Simulation summary

stannite-type Cu2MnGeSe4 | r²SCAN | formation energy per atom -0.46 eV/atom
Fe3Ni3Rh2 (space group Pmmm, #47) | r²SCAN | closest Ni–Ni contact distance 2.52 Å | nearest-neighbour bond length d(Fe–Rh) 2.54 Å | nearest-neighbour bond length d(Fe–Ni) 2.55 Å
MnP-type FeAs (space group Pnma, #62) | r²SCAN | worst-axis ρ0λ 209 ×10⁻¹⁶ Ω m²
SrLa2Co3O9 (space group P-1, #2) | r2SCAN+U | nearest-neighbour bond length d(Co–O) 1.91 Å | nearest-neighbour bond length d(La–O) 2.58 Å | nearest-neighbour bond length d(Sr–O) 2.71 Å
YRuIn3 (space group Pm-3m) | r²SCAN | 4d-projected local density of states at the Fermi level per eV per yttrium atom 0.30 | 4d-projected local density of states at the Fermi level per eV per ruthenium atom 0.57 | 5s-projected local density of states at the Fermi level per eV per indium atom 0.028 | 5p-projected local density of states at the Fermi level per eV per indium atom 0.16
URuSb (space group P-62m) | r²SCAN | formation energy per atom -0.51 eV/atom
SrCu5As2 (space group Immm, #71) | r²SCAN | ε2^inter(0.5 eV) 23 | ε2^inter(0.75 eV) 26 | ε2^inter(1 eV) 25 | ε2^inter(1.25 eV) 13 | ε2^inter(1.5 eV) 8.6 | ε2^inter(2 eV) 7.5
ZrSb2 (space group I4/mcm, #140) | r²SCAN | CIE 1976 lightness 79 | a* value -4 | CIELAB yellow-blue coordinate b* 3 | chroma C* 5